Simulation summary

crystal; space group; system; method; result
Ta5Cr5N12; P321; -; r2SCAN+rVV10; "near-Fermi-level density of states (DOS, window half-width ≈ 0.4 eV) 0.251 states/eV per atom; spin polarization ratio near the Fermi energy 58.43 %; largest on-site spin moment 2.229 μ_B"
Ba2SrTi3O9; P4/mmm; -0.5% uniaxial strain along [001]; PBE; ⟨ε⊥⟩ 0.130 %